Computed values

Formula  Space group  Theory  Result
KTlBr2  P4/mmm  r2SCAN+rVV10  volume 35 Å³/atom
Al₂Ni₂Sc  P4/nmm, No. 129  r2SCAN  principal EFG component Vzz at the Sc site 2.46 ×10²¹ V/m²; (Vxx − Vyy)/Vzz at the Sc site 0.00; size of the Sc NMR quadrupolar coupling CQ 13.1 MHz; highest Sc NQR frequency 2.81 MHz
RuTiSrO₆  P2, No. 3  r2SCAN  NN Ru–O separation 1.84 Å; NN Ti–O separation 1.88 Å; NN Sr–O separation 2.52 Å
Ga₅Sc₄Ca  P4/mmm, No. 123  r2SCAN  elastic modulus c11 82.5 GPa; elastic modulus c12 64.7 GPa; elastic modulus c13 63.7 GPa; elastic modulus c33 91.8 GPa; elastic modulus c44 65.1 GPa; elastic modulus c66 66.5 GPa
NiSbF₅  P1̄, No. 2  r2SCAN+U  per-atom electron population of the occupied F(2p) states 5.6; occupied F 2p band center relative to the valence band maximum -3.45 eV
L21 InAg₂Sm  -  r2SCAN  absorptive part of the interband relative permittivity at 0.5 eV 16; absorptive part of the interband relative permittivity at 0.75 eV 26; absorptive part of the interband relative permittivity at 1 eV 25; absorptive part of the interband relative permittivity at 1.25 eV 20; absorptive part of the interband relative permittivity at 1.5 eV 17; absorptive part of the interband relative permittivity at 2 eV 22
AgCrZrS4  P2/m  r2SCAN shifted to the HSE06 gap  index of refraction at 589 nm almost perpendicular to the ab-plane 3.43; 589 nm refractive index along an indicatrix axis inclined at 4° to a 3.84; real part of the refractive index for E ∥ b at 589 nm 3.86
K2Hg3Ge2S8  C2  r2SCAN+rVV10 shifted to the HSE06 gap  calculated E_onset − Eg 0.91 eV; direct absorption edge (α = 10 μm⁻¹) 3.63 eV; α at 589 nm (direct transitions only) 0.00 per μm; ideal solar conversion efficiency of a 0.5 micron thick PV cell without phonon-assisted absorption 1.9 %
Na₂Rb₂SiO₄  Pbca, No. 61  r2SCAN shifted to the HSE06 gap  zero-frequency electronic refractive index 1.58; high-frequency relative permittivity 2.49; refractive index at 589 nm 1.59; static electronic birefringence 0.005; birefringence Δn at 589 nm 0.006; Abbe value 51
PuCu₂Na₂Te₄  C2/m, No. 12  r2SCAN+rVV10  net magnetic moment μ 0.0 μ_B/atom
Ni12Al4C  P4/mmm  r2SCAN  ρλ along the worst axis 55.1 ×10⁻¹⁶ Ω m²; transport spin polarization Pt 26 %
SnAu₂Pd₅  I4/mmm, No. 139  r2SCAN  DOS at EF with SOC 0.19 per eV per atom
Sb₂SeBr  R3̄m, No. 166  r2SCAN+rVV10  DOS at EF with SOC 0.013 per eV per atom
CH₄FrN₃  Pnma, No. 62  r2SCAN+rVV10  convex hull distance ΔE_hull 0.0 meV/atom; mass density 4.54 g cm⁻³; formation energy E_f calculated with spin–orbit coupling (SOC) -0.393 eV per atom
Magnéli phase Ti₅O₉  -  r2SCAN+U  hole mass 3° off the a-axis 17 m₀
RbLuPo2  R-3m  r2SCAN+rVV10  ΔEf -1.3 eV per atom
Tm₅S₇  C2/m, No. 12  r2SCAN  ωp 2.27 eV; root-mean-square Fermi velocity 6.31 ×10⁵ m/s; electrical resistivity times electron MFP 61.7 ×10⁻¹⁶ Ω m²; plasma frequency along the direction where it is lowest 0.97 eV; largest principal plasma frequency 3.44 eV; electrical resistivity times electron mean free path (ρ·λ) for transport along the best axis 27.6 ×10⁻¹⁶ Ω m²
VSiO₃  C2/c, No. 15  r2SCAN+U  bulk modulus divided by modulus of rigidity 1.87; longitudinal wave velocity 7.96 km s⁻¹; transverse wave speed cT 4.45 km s⁻¹; average elastic wave velocity vm 4.95 km s⁻¹; Debye temperature 673 K; lower limit of lattice thermal conductivity 2.0 W m⁻¹ K⁻¹
Ga₃InPd₄Ba₂  P4̄m2, No. 115  r2SCAN  mean Ba Bader volume 25.3 Å^3; mean Pd Bader volume 23.6 Å^3; mean In Bader volume 21.5 Å^3; mean Ga Bader volume 18.1 Å^3
PaIn₂KCl₈  P2/m, No. 10  r2SCAN+rVV10  mean K Bader volume 22.4 Å^3; mean In Bader volume 31.8 Å^3; mean Pa Bader volume 17.8 Å^3; mean Cl Bader volume 33.6 Å^3
PdFeP₆  C2/m, No. 12  r2SCAN  elastic modulus c46 -0.1 GPa
Y2IrPt3Ga4  P-4m2  r2SCAN  elastic modulus c11 168 GPa; elastic modulus c12 142 GPa; elastic modulus c13 129 GPa; elastic modulus c33 186 GPa; elastic modulus c44 40.6 GPa; elastic modulus c66 55.2 GPa
NbCrGaO₆  P4₂nm, No. 102  r2SCAN+U  convex hull distance ΔE_hull 67 meV/atom; mass density 5.52 g cm⁻³
Fe₈Hf₃Ge  R3m, No. 160  r2SCAN  principal EFG component Vzz at the Ge site -1.04 ×10²¹ V/m²; (Vxx − Vyy)/Vzz at the Ge site 0.00; size of the Ge NMR quadrupolar coupling CQ 4.95 MHz; highest Ge NQR frequency 0.824 MHz